First-principles data

pristine anatase TiO<sub>2</sub>(101), Si atom (bonded to 2 H and 2 Cl) of intact adsorbed SiH2Cl2, 0.86 nm⁻² coverage by r2SCAN ΔSCF on r2SCAN+rVV10 geometries (remark: not checked against measurements; at best metastable, as a reacted form is lower) -> E<sub>B</sub>(Si 2p3/2) − E<sub>B</sub>(Si 2p3/2, Si bonded to 2 H and 2 Cl in SiH<sub>2</sub>Cl<sub>2</sub> gas) -0.47 eV, initial-state contribution to the Si 2p3/2 core-level shift relative to Si bonded to 2 H and 2 Cl in gas-phase SiH<sub>2</sub>Cl<sub>2</sub> 0.75 eV, final-state contribution to the Si 2p3/2 core-level shift relative to Si bonded to 2 H and 2 Cl in gas-phase SiH<sub>2</sub>Cl<sub>2</sub> -1.22 eV
pristine Cu(111), Si atom (bonded to 3 H and N, and to 2 Cu of the surface) of intact adsorbed SiH3(NEt2), 1.14 nm⁻² coverage by RPBE ΔSCF on r2SCAN+rVV10 geometries (remark: not checked against measurements) -> core-level Si 2p3/2 binding-energy shift (relative to Si bonded to 3 H and N in gaseous SiH3(NEt2), after adding the adsorbate-free surface's work function) -1.29 eV
OH-terminated α-cristobalite SiO<sub>2</sub>(101) bearing 4.9 single Si–OH groups per square nanometer, Si atom (in C3H9O4Si; bonded to H and 2 O, and to O of the surface) of the adsorbed product of the step O-SiHMe(OEt)* + O3 → O-SiH(OEt)(OOOMe)* (earlier: SiHMe(OEt)2 binds at O-H and loses OEt as EtOH), 0.61 nm⁻² coverage by PBEsol ΔSCF on r2SCAN+rVV10 geometries (remark: not checked against measurements; the product may have lower forms) -> core-level Si 2p3/2 binding-energy shift (relative to Si bonded to H, 2 O and C in gaseous SiHMe(OEt)2) 0.95 eV
Al<sub>2</sub>O<sub>3</sub> (amorphous, bare surface), Si atom (in ClH2Si; bonded to 2 H and Cl, and to O of the surface) of reacted SiH2Cl2 (split into ClH2Si (on O) and Cl (on Al)), 0.90 nm⁻² coverage by HSE06 ΔSCF on r2SCAN+rVV10 geometries (remark: not checked against measurements; one small patch, and a learned potential made the glass; other products may be lower) -> E<sub>B</sub>(Si 2p3/2) − E<sub>B</sub>(Si 2p3/2, Si bonded to 2 H and 2 Cl in SiH<sub>2</sub>Cl<sub>2</sub> gas) -0.68 eV
bare, unpassivated (001) surface of the C54 polymorph of TiSi<sub>2</sub>, Si atom (in C3H9Si; bonded to 3 C, and to Si of the surface) of reacted SiMe3F (split into C3H9Si (on Si and Ti) and F (on Ti)), 0.64 nm⁻² coverage by RPBE ΔSCF on r2SCAN+rVV10 geometries (remark: not checked against measurements; the thin slab distorts; the surface is metastable, as it has a lower form; other products may be lower) -> core-level Si 2p3/2 binding-energy shift (relative to Si bonded to F and 3 C in gaseous SiMe3F, after adding the adsorbate-free surface's work function) -3.24 eV
β-Si<sub>3</sub>N<sub>4</sub> (0001) surface without adsorbates, Si atom (bonded to H and 3 N, and to N of the surface) of intact adsorbed SiH(NMe2)3, 0.67 nm⁻² coverage by r2SCAN ΔSCF on r2SCAN+rVV10 geometries (remark: not checked against measurements; the surface is metastable, as it has a lower form; at best metastable, as a reacted form is lower) -> Si 2p3/2 core-level shift with respect to Si with H and 3 N neighbors in free SiH(NMe2)3 1.92 eV, initial-state part of the Si 2p3/2 shift (relative to Si bonded to H and 3 N in gaseous SiH(NMe2)3) 3.29 eV, final-state (screening) part of the Si 2p3/2 shift (relative to Si bonded to H and 3 N in gaseous SiH(NMe2)3) -1.37 eV
pristine Co(0001), Si atom (bonded to 2 H and 2 I) of intact adsorbed SiH2I2, 1.19 nm⁻² coverage by PBEsol ΔSCF on r2SCAN+rVV10 geometries (remark: not checked against measurements; at best metastable, as a reacted form is lower) -> Si 2p3/2 CLS (reference: Si bonded to 2 H and 2 I in SiH<sub>2</sub>I<sub>2</sub> gas, adsorbate-free surface WF added) -2.21 eV
hydroxylated wurtzite ZnO(0001) surface with 5.6 OH per nm² in bridge sites, Si atom (bonded to 2 H and 2 Cl, and to O of the surface) of intact adsorbed SiH2Cl2, 0.92 nm⁻² coverage by r2SCAN ΔSCF on r2SCAN+rVV10 geometries (remark: not checked against measurements; the slab has an unscreened polarization field; at best metastable, as a reacted form is lower; a bond of the surface opens) -> E<sub>B</sub>(Si 2p3/2) − E<sub>B</sub>(Si 2p3/2, Si bonded to 2 H and 2 Cl in SiH<sub>2</sub>Cl<sub>2</sub> gas) -3.54 eV, initial-state contribution to the Si 2p3/2 core-level shift relative to Si bonded to 2 H and 2 Cl in gas-phase SiH<sub>2</sub>Cl<sub>2</sub> -1.95 eV, final-state contribution to the Si 2p3/2 core-level shift relative to Si bonded to 2 H and 2 Cl in gas-phase SiH<sub>2</sub>Cl<sub>2</sub> -1.59 eV
InGaZnO<sub>4</sub> (amorphous, bare surface), Si atom (in a molecule with no bond to the surface; bonded to 4 C) of intact adsorbed SiMe4, 0.86 nm⁻² coverage by HSE06 ΔSCF on r2SCAN+rVV10 geometries (remark: not checked against measurements; one small patch, and a learned potential made the glass) -> core-level Si 2p3/2 binding-energy shift (relative to Si bonded to 4 C in gaseous SiMe4) 0.52 eV
bare GaN(10-10), Si atom (in C4H13N2Si; bonded to H and 2 N, and to N of the surface) of reacted SiH(NMe2)3 (split into C4H13N2Si (on Ga and N) and C2H6N (on Ga)), coverage 1.01 per nm² by r2SCAN ΔSCF on r2SCAN+rVV10 geometries (remark: not checked against measurements; other products may be lower) -> Si 2p3/2 core-level shift with respect to Si with H and 3 N neighbors in free SiH(NMe2)3 0.34 eV, initial-state part of the Si 2p3/2 shift (relative to Si bonded to H and 3 N in gaseous SiH(NMe2)3) 1.78 eV, final-state (screening) part of the Si 2p3/2 shift (relative to Si bonded to H and 3 N in gaseous SiH(NMe2)3) -1.44 eV
OH/H-terminated Si(100)-(2×1) (one of each per dimer, all OH on the same side of the dimer row), Si atom (in a molecule with no bond to the surface; bonded to O and 3 C) of intact adsorbed SiMe3(OMe), 0.85 nm⁻² coverage by HSE06 ΔSCF on r2SCAN+rVV10 geometries (remark: not checked against measurements; the surface is metastable, as it has a lower form) -> core-level Si 2p3/2 binding-energy shift (relative to Si bonded to O and 3 C in gaseous SiMe3(OMe)) -0.10 eV